Computed values

Ba₂Mg₅Pb₃ (P4̄m2, no. 115) | r2SCAN | volumetric mass density: 5.56 g cm⁻³ | energy relative to competing phases: 29 meV per atom | cohesive energy per atom: 2.53 eV/atom | DOS(E_F): 0.34 per eV per atom
CaCu₄Al₈ (I4/mmm, no. 139) | r2SCAN+rVV10 | volumetric mass density: 4.36 g cm⁻³ | energy relative to competing phases: -8 meV per atom | cohesive energy per atom: 4.04 eV/atom | DOS(E_F): 0.20 per eV per atom
Be₇Cd₈SnSi₁₆As₃₂ (I4̄, no. 82) | HSE06 | volumetric mass density: 4.66 g cm⁻³ | energy relative to competing phases: 77 meV per atom
Ni₁₆Sn₁₅AsO₄₈ (R3, no. 146) | r2SCAN+U | volumetric mass density: 6.65 g cm⁻³ | energy relative to competing phases: 72 meV per atom
wurtzite InN, spin-paired calculation | r2SCAN+rVV10 | volumetric mass density: 6.92 g cm⁻³ | cohesive energy per atom: 3.87 eV/atom [experiment: InN (P63mc): density 6.88 g/cm³; InN (wurtzite, P63mc): cohesive energy 175 kcal/mol]
LiBC4N4 (P-43m) | PBEsol | volumetric mass density: 1.22 g cm⁻³ | energy relative to competing phases: 487 meV per atom [experiment: density 1.228 g/cm³ (cubic, calculated from X-ray cell)]
Sn₂Ge₄Te₇ (R3̄m, no. 166) | r2SCAN+rVV10 | volumetric mass density: 6.29 g cm⁻³ | energy relative to competing phases: 28 meV per atom | cohesive energy per atom: 3.22 eV/atom | DOS(E_F): 0.41 per eV per atom
Dy3Cu6Sn5 (Immm) | r2SCAN+rVV10 | volumetric mass density: 9.19 g cm⁻³ | energy relative to competing phases: 15 meV per atom | DOS(E_F): 0.26 per eV per atom